Calculated properties

- triclinic AsBiGe2P2Sn2Zn2 (space group P1, No. 1), 1/1 superlattice: PBEsol atomic volume 23 Å³ per atom
- zinc metastannate, two-dimensional crystal, bilayer, parallel stacking, O above subsurface O: LDA calculated bandgap 0.0 eV
- L21 AlNi2Ta: HSE06 electronic DOS in a window of about ±0.4 eV centered on the Fermi energy 0.390 states/eV per atom, Hill-averaged shear modulus GH 71.64 GPa, E_VRH 192.8 GPa, elastic stiffness c11 264.5 GPa, elastic stiffness c12 180.4 GPa, elastic stiffness c44 102.4 GPa
- NiSi2 (space group Fm-3m): RPA@r2SCAN formation energy per atom -0.2 eV/atom; vs experiment: formation enthalpy = -87 kJ/mol
- ScAlTe3 (space group Imm2), 1 + 1 superlattice: WC (remark: doubtful) me* 1.67 m₀
- orthorhombic GaInPSb (space group P2221, No. 17): SevenNet-0 (machine-learned potential) atomic volume 28 Å³ per atom
- SrSbO2Cl (space group P21/m): PBEsol atomic volume 21 Å³ per atom
- tetragonal Al2InY (space group P4/mmm, No. 123): HSE06 formation energy per atom -0.4 eV/atom
- FeNiZn4Ag2 (space group P4/mmm): LDA magnetic moment per atom 0.2 Bohr magnetons per atom
- orthorhombic P4Sc2Ti3Zr3 (space group Pmn21, No. 31), 2/2 superlattice: PBEsol electronic DOS in a window of about ±0.4 eV centered on the Fermi energy 0.671 states/eV per atom
- orthorhombic O8Si2TiW (space group Imm2, No. 44), 1/1 superlattice: r2SCAN magnetic moment per atom 0.0 Bohr magnetons per atom
- rutile ruthenium dioxide: PBEsol formation energy per atom -1.2 eV/atom; vs experiment: formation enthalpy = -72.8 kcal/mol, or -1.05 eV/atom (298 K)